DFT results

According to HSE06, the (110) facet of AlGaSb<sub>2</sub> in I-42d (8.7 Å thick) has a computed VBM–CBM gap of 1.2 eV.
At the PBEsol level, the (11-20) facet of NdCsS<sub>2</sub> in R-3m (4.2 Å thick) shows a density of states within about 0.2 eV of the Fermi energy of 1.928 states/eV per atom, a spin polarization ratio near the Fermi energy of 100 % and a maximum spin magnetic moment on a single atom of 2.903 μB.
At the r²SCAN+SOC level, Cd substituting for Mg (12-fold site) in Mg2Ge in P4/nmm (1 in 16) shows a substitutional energy of 0.5 eV.
At the PBEsol level, CdMgSeTe in R3m shows an elastic-constant Debye temperature T<sub>D</sub> of 184.7 K.
At the r2SCAN level, Mn6BGe2 in P-62m shows a net spin moment of 2.1 μB per atom.
According to HSE06, In<sub>5</sub>AlP<sub>2</sub>As<sub>3</sub>Sb in Pm has a computed VBM–CBM gap of 0.5 eV.
At the rVV10 level, Pb substituting for Sn (3-fold site) in Sn3O4 in P21/c (1 in 12) shows a substitutional energy of 0.5 eV.
According to HSE06, HfNbSn in I4/mmm (remark: doubtful: it includes the strain energy of another functional's geometry) has a ΔH<sub>f</sub> of -0.4 eV per atom.
At the r2SCAN level, the (0001) facet of hcp Ba (14.2 Å thick) shows a specific surface energy of 0.3 J/m².
According to PBEsol, Zr substituting for Ta (next to 4 Ta and 4 W) in Ta4W3 in R-3m (1 in 16) has a density of states within about 0.4 eV of the Fermi energy of 0.870 states/eV per atom.
At the r2SCAN level, the Sb<sub>P</sub> defect (site 1 of 4) in GaIn<sub>3</sub>P<sub>2</sub>As<sub>2</sub> in R3m (1 out of 12) shows a computed maximum gap around the Fermi energy of 0.244 eV and a computed ε(lowest unoccupied) − ε(highest occupied) of 0.244 eV.
At the PBEsol level, MnCo2Al in P4/mmm shows a density of states within about 0.4 eV of the Fermi energy of 0.619 states/eV per atom, a spin polarization ratio near the Fermi energy of 61.18 % and a maximum spin magnetic moment on a single atom of 2.691 μB.